| formula | case | functional | remark | result |
|---|---|---|---|---|
| MoO2Br2 on the (110) surface of molybdenum precovered with 23.2 boron atoms per nm² | 1.12 nm² surface supercell | rev-vdW-DF2 | this method missed its lab check on clean surfaces; a ligand has nearly left the adsorbed molecule; it may split as it lands | ΔE_ads relative to the clean surface (positive = weaker adsorption) 3.47 eV |
| reaction Si3H8* → SiH3SiH2* + SiH3* on Ni/Si-terminated NiSi(111) precovered with 1.9 Me-amd per nm² | 1.54 nm² cell, Me-amd: N,N'-dimethylacetamidinate | rev-vdW-DF2 | this method missed its lab check on clean surfaces' barriers; the layer rearranges into a higher form than its reference, and a lower one may exist; an adsorbed state may be short-lived; it may split as it lands; the search may have missed a lower arrangement of the layer; the barrier may be far too high, as the top wasn't joined to the reactant; no saddle, as the path falls straight to the products | barrier along the proposed path, relative to the adsorbed reactant 0.51 eV |
| InAs (F-43m) with Sn replacing 3.12% of the As atoms (5.6×10²⁰ cm⁻³) | periodic impurity array (q = 0), undoped r2SCAN+rVV10 latt. params., w/o SOC | HSE06 on r2SCAN geometries | not checked against measurements | Fermi energy measured down from the top of the valence band in the dopant-free host with as many holes and a uniform neutralizing background 0.193 eV |
| ZrN(100)-supported Re_5 cluster (bare support) | lowest-energy geometry found, no chemical reaction with the support | RPBE | the same calculation in r2SCAN+rVV10 missed its lab check; the program warned about an electronic state | cluster binding energy per atom vs. separated adatoms on the surface (positive = bound) 1.72 eV; dissociation energy for loss of one atom as an isolated adatom 2.78 eV; per-atom energy with the bulk metal as zero 1.91 eV; binding energy per atom relative to free atoms (positive = bound) 5.13 eV; fragmentation energy into adsorbed clusters of 3 and 2 atoms 4.00 eV |